Q: What does rev-vdW-DF2 give for HfZrTiN3 [Imm2]?
A: The average volume per atom is 11.2 Å³/atom.